Simulation summary

Calculations on Hf₃Sr₄O₁₀ (space group No. 139) (+1% biaxial strain in the (110) plane, other dimensions held) with DFT-r2SCAN yield a mean distance to the nearest neighbour of 2.208 Å, a shortest distance from Hf to its first shell of neighbours of 2.060 Å and a longest distance from Hf to its first shell of neighbours of 2.095 Å.
Calculations on NbLaCa₂O₆ (space group No. 14) (+0.5% uniaxial strain along [001]) with DFT-r2SCAN yield a lattice constant a of 5.656 Å, a lattice constant b of 5.989 Å, a lattice constant c of 10.01 Å, a density of 4.839 g/cm³, a mean distance to the nearest neighbour of 2.099 Å and a shortest distance from Nb to its first shell of neighbours of 1.980 Å.
With PET-OMat-S (machine-learned potential), we obtain for NbB₁₂ (space group No. 225) a lowest optical phonon at the zone centre (negative if imaginary) of -111.5 cm⁻¹.
With DFT-PBEsol, we obtain for double perovskite PtNiLa₂O₆ (spins alternating (001) planes) a net magnetic moment of 0.0 μB per atom.
Calculations on CdAu₂SiS₃Se (space group No. 8) with DFT-HSE06 yield a computed band gap of 1.6 eV.
Calculations on Sn₃Pd₂Cu₆Sb (space group No. 25) with MACE-MPA-0 (machine-learned potential) yield a volume of 18 Å³ per atom.
Calculations on Al6N2P3As (space group P3m1) (at 2 GPa) with MACE-MPA-0+D3(BJ) (machine-learned potential) yield a volume of 17 Å³ per atom.
Calculations on TaRu (space group P4/mmm) (+0.75% uniaxial strain along [001]) with DFT-r2SCAN yield a mean transverse strain of -0.268 %.